tetragonal ordered Cs0.5Rb0.5TlF2 (No. 139); r2SCAN; magnetic moment per atom: 0.00 μ_B/atom
triclinic BaIn2SiS6 (No. 1); r²SCAN+rVV10; average sound velocity vm: 2.17 km/s; highest acoustic velocity v_max over all propagation directions: 4.47 km/s; minimum acoustic velocity v_min over all propagation directions: 1.13 km/s; polycrystalline specific acoustic impedance ρv_L: 14.9 MRayl; amorphous limit of the lattice thermal conductivity at 300 K from the Cahill model: 0.48 W/(m·K)
LuFe4Ge2 (Pnnm); PBE; mass per unit volume: 9.08 g/cm^3; E_hull (compound itself excluded from the hull): -16 meV per atom; cohesive energy Ec: 4.78 eV/atom; N(EF): 0.76 per eV per atom
hexagonal Ba3CrS5 (No. 193); PBE; heat of formation: -1.56 eV/atom
CsTlHfF6 (P-3m1); r2SCAN; heat of formation: -3.43 eV/atom
orthorhombic LaTh2PS4 (No. 33); r²SCAN+rVV10; mean atomic volume: 23.8 Å³ per atom
trigonal Ba2FeSbO6 (No. 156); r2SCAN (remark: the magnetic order is undecided); largest atomic magnetic moment: 3.92 μB; spontaneous magnetization: 0.14 T; energy of the lowest non-ferromagnetic order relative to the ferromagnetic state: -186 meV per magnetic atom
orthorhombic RbAg3Br4 (No. 31); r2SCAN; heat of formation: -0.80 eV/atom
hexagonal ordered Cs0.5K0.5H (No. 194); HSE06; theoretical direct band gap: 3.50 eV
K2NiF4-type Rb2NiF4; r²SCAN+U; largest atomic magnetic moment: 1.74 μB; spontaneous magnetization: 0.00 T; energy of the lowest non-ferromagnetic order relative to the ferromagnetic state: -44 meV per magnetic atom
monoclinic Rb2MnO3 (No. 15); PBE+U; theoretical energy band gap: 2.00 eV
zavaritskite (bismuth oxyfluoride); r²SCAN+rVV10; mass per unit volume: 9.45 g/cm^3; E_hull (compound itself excluded from the hull): -33 meV per atom; cohesive energy Ec: 4.11 eV/atom [measured: density = 9 g/cm³ (zavaritskite, measured specific gravity)]
triclinic Mn3O5 (No. 2); PET-OMat, Reuss's bound at 300 K, on a structure that the potential relaxed and DFT didn't; KR (300 K, MLIP): 101.6 GPa
trigonal CrV3AsSe3 (No. 156); HSE06; theoretical direct band gap: 1.35 eV
tetragonal PbFe2Se4 (No. 97), transition: Néel; r²SCAN linear response, Monte Carlo; antiferromagnetic ordering temperature T_N from linear-response exchange parameters: 573 K
hexagonal RbScCl3 (No. 194); r²SCAN+D3; largest atomic magnetic moment: 0.12 μB; spontaneous magnetization: 0.02 T; Fermi-level spin polarization magnitude: 54 %